{"compound": "HoVO4", "space_group": "I4_1/a", "method": "r²SCAN", "formation energy per atom [eV/atom]": -3.30}
{"compound": "Sc7Pd3H8", "space_group": "P4/mmm", "system": "element: H", "method": "r2SCAN, harmonic", "1D u_rms(H) at 298 K (r2SCAN) [angstrom]": 0.132}
{"compound": "MgMn2Te3", "space_group": "P4/nmm", "method": "r2SCAN+rVV10", "Debye average elastic wave velocity (v_m) [km/s]": 1.98, "longitudinal sound velocity along the fastest direction [km/s]": 3.47, "minimum acoustic velocity v_min over all propagation directions [km/s]": 1.66, "Z_ac (polycrystalline) [MRayl]": 15.6, "Cahill's glass limit of the phonon thermal conductivity at 300 K [W m-1 K-1]": 0.39}
{"compound": "Cr3SnN", "space_group": "P-4m2", "method": "r²SCAN", "K_0 [GPa]": 116}
{"compound": "Fe3Co4Sn", "space_group": "P4/mmm", "method": "r²SCAN", "K_0 [GPa]": 185}
{"compound": "K2NiF4-type Ba2RuO4", "method": "r²SCAN", "K_0 [GPa]": 120}
{"compound": "Hf2Si", "space_group": "Pnma", "system": "(111) surface", "method": "r²SCAN", "WF [eV]": 4.16}
{"compound": "NbNi3P3", "space_group": "P2_1/m", "system": "ISPIN = 1", "method": "r2SCAN+rVV10", "volume [Å³ per atom]": 12.2}